Computed values

Task: estimate the r²SCAN result for K₂MgP₂Zn (Ibam, orthorhombic).
Answer: electron effective mass along a 0.25 m_e, electron effective mass me* along the c direction 0.27 m_e and effective electron mass in the b direction 2.1 m_e